Computed values

Formula	Symmetry	Case	Method	Result
tungsten	Im-3m	W-site Mn impurity at the screw dislocation (b = 1/2⟨111⟩), b = 1/2⟨111⟩, line direction ⟨111⟩, defect spacing of 8.2 Å along the line	DFT (PBEsol)	dNN(Mn) at the dislocation core 2.62 Å; Loewdin partial charge of the manganese atom at the dislocation core 0.41 e; Hirshfeld magnetic moment of Mn at the dislocation core 1.85 μ_B; distance r from the core center, most stable site 1.5 Å; excess Voronoi volume of the lowest-energy site, evaluated in the undecorated dislocation core 3.4 %
gallium arsenide	F-43m	Mn_Ga substitutional defect at a 30° Shockley partial with As core, Burgers vector 1/6⟨112⟩, line along ⟨110⟩, glide plane (111), core structure: glide set, with its core atoms paired along the line, one defect per 16.0 Å of line	DFT (r2SCAN)	Mn nearest-neighbour distance at the dislocation core (q = -1) 2.52 Å; Löwdin atomic charge of Mn at the dislocation core (defect charge state -1) 1.08 e; Hirshfeld magnetic moment of Mn at the dislocation core in charge state -1 4.40 μ_B; distance from the dislocation core center to the most stable site, q = -1 2.2 Å; percentage excess in Voronoi volume, in the pristine core, at its preferred site in charge state -1 8.0 %
Nb	Im-3m	Mn on Nb's site at the 1/2⟨111⟩ screw dislocation, Burgers vector 1/2⟨111⟩, line along ⟨111⟩, one defect per 8.5 Å of line	DFT (PBEsol)	dNN(Mn) at the dislocation core 2.63 Å; Loewdin partial charge of the manganese atom at the dislocation core 0.33 e; distance r from the core center, most stable site 8.9 Å; excess Voronoi volume of the lowest-energy site, evaluated in the undecorated dislocation core -0.6 %